Crystal; Case; Functional; Remark; Result
bare Ir(111) slab; "S atom (in F3S; bonded to 3 F, and to Ir of the surface) of reacted SF6 (split into F3S (on Ir) and 3 × F (on Ir)), at a coverage of 0.98/nm²"; r2SCAN ΔSCF on r2SCAN+rVV10 geometries; "not checked against measurements; other products may be lower"; "core-level S 2p3/2 binding-energy shift (relative to S bonded to 6 F in gaseous SF6, after adding the adsorbate-free surface's work function) -6.41 eV; initial-state part of the S 2p3/2 shift (relative to S bonded to 6 F in gaseous SF6, after adding the adsorbate-free surface's work function) -2.28 eV; final-state (screening) part of the S 2p3/2 shift (relative to S bonded to 6 F in gaseous SF6, after adding the adsorbate-free surface's work function) -4.13 eV"
CoSi2(111) (bare, Si-Co-Si termination); S atom (bonded to O and 2 Cl, and to Co of the surface) of intact adsorbed SOCl2, at a coverage of 0.91/nm²; r2SCAN ΔSCF on r2SCAN+rVV10 geometries; "not checked against measurements; at best metastable, as a reacted form is lower"; "core-level S 2p3/2 binding-energy shift (relative to S bonded to O and 2 Cl in gaseous SOCl2, after adding the adsorbate-free surface's work function) -3.55 eV; initial-state part of the S 2p3/2 shift (relative to S bonded to O and 2 Cl in gaseous SOCl2, after adding the adsorbate-free surface's work function) 0.28 eV; final-state (screening) part of the S 2p3/2 shift (relative to S bonded to O and 2 Cl in gaseous SOCl2, after adding the adsorbate-free surface's work function) -3.83 eV"
clean NiSi(010) (Pnma setting, b the shortest axis); S atom (bonded to 2 H, and to 2 Ni of the surface) of intact adsorbed H2S, at a coverage of 0.89/nm²; r2SCAN ΔSCF on r2SCAN+rVV10 geometries; "not checked against measurements; the thin slab distorts; the surface is metastable, as it has a lower form; at best metastable, as a reacted form is lower; a bond of the surface opens"; "core-level S 2p3/2 binding-energy shift (relative to S bonded to 2 H in gaseous H2S, after adding the adsorbate-free surface's work function) -1.10 eV; initial-state part of the S 2p3/2 shift (relative to S bonded to 2 H in gaseous H2S, after adding the adsorbate-free surface's work function) 2.53 eV; final-state (screening) part of the S 2p3/2 shift (relative to S bonded to 2 H in gaseous H2S, after adding the adsorbate-free surface's work function) -3.63 eV"
bare Ru(0001); "S atom (in CH3O2S; bonded to 2 O and C, and to Ru of the surface) of reacted MeSO3H (split into CH3O2S (on Ru) and OH (on Ru)), coverage 0.99 per nm²"; PBEsol ΔSCF on r2SCAN+rVV10 geometries; "not checked against measurements; other products may be lower"; core-level S 2p3/2 binding-energy shift (relative to S bonded to 3 O and C in gaseous MeSO3H, after adding the adsorbate-free surface's work function) -3.27 eV
α-cristobalite SiO2(101) with 4.9 single silanols per nm²; "S atom (in HHfI2S; bonded to H and Hf; accepting an H bond from O) of the adsorbed product of the step O-HfI3* + H2S → O-HfI2(SH)* + HI (earlier: HfI4 binds at O-H and loses I as HI), coverage 0.61 per nm²"; PBEsol ΔSCF on r2SCAN+rVV10 geometries; "not checked against measurements; the product may have lower forms"; core-level S 2p3/2 binding-energy shift (relative to S bonded to 2 H in gaseous H2S) -2.28 eV
bare RuAl(110); "S atom (in CH3S; bonded to C, and to 2 Ru of the surface) of reacted MeSH (split into CH3S (on Ru) and H (on Ru)), coverage 1.00 per nm²"; r2SCAN ΔSCF on r2SCAN+rVV10 geometries; "not checked against measurements; other products may be lower"; "core-level S 2p3/2 binding-energy shift (relative to S bonded to H and C in gaseous MeSH, after adding the adsorbate-free surface's work function) -2.39 eV; initial-state part of the S 2p3/2 shift (relative to S bonded to H and C in gaseous MeSH, after adding the adsorbate-free surface's work function) 1.52 eV; final-state (screening) part of the S 2p3/2 shift (relative to S bonded to H and C in gaseous MeSH, after adding the adsorbate-free surface's work function) -3.91 eV"
bare, unpassivated (001) surface of the monoclinic polymorph of HfO2; "S atom (in SH; bonded to H, and to Hf of the surface; accepting an H bond from O) of reacted H2S (split into SH (on Hf) and H (on O)), at a coverage of 0.95/nm²"; PBEsol ΔSCF on r2SCAN+rVV10 geometries; "not checked against measurements; the surface is metastable, as it has a lower form; other products may be lower"; core-level S 2p3/2 binding-energy shift (relative to S bonded to 2 H in gaseous H2S) -2.44 eV
bare Cu(111) slab; S atom (bonded to 2 H, and to Cu of the surface) of intact adsorbed H2S, at a coverage of 1.14/nm²; r2SCAN ΔSCF on r2SCAN+rVV10 geometries; not checked against measurements; "core-level S 2p3/2 binding-energy shift (relative to S bonded to 2 H in gaseous H2S, after adding the adsorbate-free surface's work function) -1.32 eV; initial-state part of the S 2p3/2 shift (relative to S bonded to 2 H in gaseous H2S, after adding the adsorbate-free surface's work function) 2.04 eV; final-state (screening) part of the S 2p3/2 shift (relative to S bonded to 2 H in gaseous H2S, after adding the adsorbate-free surface's work function) -3.36 eV"
hydroxylated m-ZrO2(-111) slab with 4.5 bridge-bonded OH per nm² of surface; "S atom (in CH3O3S; bonded to 3 O and C) of reacted MeSO3H (split into CH3O3S (on Zr) and H (on O)), at a coverage of 0.75/nm²"; r2SCAN ΔSCF on r2SCAN+rVV10 geometries; "not checked against measurements; other products may be lower"; "core-level S 2p3/2 binding-energy shift (relative to S bonded to 3 O and C in gaseous MeSO3H) -1.28 eV; initial-state part of the S 2p3/2 shift (relative to S bonded to 3 O and C in gaseous MeSO3H) 0.24 eV; final-state (screening) part of the S 2p3/2 shift (relative to S bonded to 3 O and C in gaseous MeSO3H) -1.52 eV"
bare Mo(110) slab; "S atom (in C4H4S; bonded to C, and to 2 Mo of the surface) of reacted thiophene (rearranged), at a coverage of 0.89/nm²"; r2SCAN ΔSCF on r2SCAN+rVV10 geometries; "not checked against measurements; other products may be lower"; "core-level S 2p3/2 binding-energy shift (relative to S bonded to 2 C in gaseous thiophene, after adding the adsorbate-free surface's work function) -2.87 eV; initial-state part of the S 2p3/2 shift (relative to S bonded to 2 C in gaseous thiophene, after adding the adsorbate-free surface's work function) 0.47 eV; final-state (screening) part of the S 2p3/2 shift (relative to S bonded to 2 C in gaseous thiophene, after adding the adsorbate-free surface's work function) -3.34 eV"
bare Si(100) p(2×2) surface with tilted dimers; S atom (bonded to H and C, and to Si of the surface) of intact adsorbed EtSH, at a coverage of 0.85/nm²; HSE06 ΔSCF on r2SCAN+rVV10 geometries; "not checked against measurements; at best metastable, as a reacted form is lower"; core-level S 2p3/2 binding-energy shift (relative to S bonded to H and C in gaseous EtSH) 0.13 eV
adsorbate-free β-Si3N4(0001); S atom (bonded to 2 H, and to Si of the surface) of intact adsorbed H2S, at a coverage of 0.67/nm²; r2SCAN ΔSCF on r2SCAN+rVV10 geometries; "not checked against measurements; the surface is metastable, as it has a lower form; at best metastable, as a reacted form is lower"; "core-level S 2p3/2 binding-energy shift (relative to S bonded to 2 H in gaseous H2S) 0.73 eV; initial-state part of the S 2p3/2 shift (relative to S bonded to 2 H in gaseous H2S) 2.76 eV; final-state (screening) part of the S 2p3/2 shift (relative to S bonded to 2 H in gaseous H2S) -2.03 eV"